Simulation summary

According to PBEsol, In2ZnSeS3 (Cm) has a volume of 24.3 Å³ per atom. According to PBEsol, V4Hf2CN5 (P3m1) has a volume of 9.5 Å³ per atom. According to r2SCAN, Ba3LaY3O9 (R3) has a volume of 17.8 Å³ per atom. At the PET-OMat-S (machine-learned potential) level, InCdZnPN4 (Pc) shows a volume of 12.8 Å³ per atom. At the PBEsol level, ordered NbW0.5Mo0.5 (F-43m) shows a volume of 16.3 Å³ per atom. At the PBEsol level, BaRhCoP2 (barium rhodium cobalt phosphide) (I-4m2) shows a volume of 18.1 Å³ per atom. At the rMS-RPBEl level, Hf4SnPbAs6 (hafnium tin lead arsenide) (I-42m) shows a volume of 20.3 Å³ per atom. According to PBEsol, SrNiLiGa intermetallic (R3m) has a volume of 20.3 Å³ per atom.